DFT results

compound  symmetry  method  shear modulus [GPa]  Young's modulus [GPa]
orthorhombic H$_{13}$Sr$_2$Th$_4$  Pmm2  r2SCAN  35  91
tetragonal Fe$_4$Ge$_7$Zr$_4$  I4/mmm  r2SCAN  86  214
monoclinic Al$_7$F$_{17}$O$_2$  C2  r2SCAN  84  202
monoclinic Fe$_5$O$_8$  C2/m  r2SCAN+U  61  162
M2-phase vanadium(IV) oxide  -  r2SCAN+U  100  260
tetragonal CoCuSe$_2$  P-42m  r2SCAN  22  56
cubic Co$_7$Ir  Fm-3m  r2SCAN  106  273
FeCoP  Pnma  r2SCAN  107  270
CuCl2  I-42d  r2SCAN+U  9  21
Zr2TiBi  I4/mcm  r2SCAN  49  125
NaLiTi2H2F12  C2/c  r2SCAN  19  46
rhombohedral HfPt$_6$Sc  R-3m  r2SCAN  95  250